Calculated properties

beta-trisilicon tetranitride in P6_3/m, no. 176, O incorporated on the N sublattice, charge -2, spin 1/2, on the N site with 3 Si at a mean 1.74 Å, about C1 symmetry, nucleus: N with 3 Si at 1.71 to 1.82 Å, 4.45 Å from the atom with the most spin / r²SCAN on HSE06 geometries (remark: this charge is never the stable one; in a test radical the isotropic part was over 25% off the all-electron value) / isotropic ¹⁴N hyperfine coupling a 26.8 MHz / axial ¹⁴N hyperfine coupling b (A∥ = a + 2b) 2.14 MHz